Simulation summary

| Compound | Space group | Method | Remark | Result |
|---|---|---|---|---|
| Ga₄Al₂AsP₅ | P1, #1 | PBEsol | - | hole effective mass (harmonic mean over directions) 0.294 m_e; enthalpy of mixing ΔH_mix from the Cc end members Ga₂AlP₃ and Ga₂AlAs₃ 4.686 meV per atom |
| GeSb₂Se₂Te₂ | R3m, #160 | rVV10 | - | hole effective mass (harmonic mean over directions) 0.279 m_e |
| Bi₄Sb₄S₆Te₅Se | Pm, #6 | LDA | doubtful | hole effective mass (harmonic mean over directions) 0.375 m_e |
| yttrium indium aluminum oxide (YIn₃Al₄O₁₂) | R3, #146 | PBEsol | doubtful | hole effective mass (harmonic mean over directions) 2.165 m_e |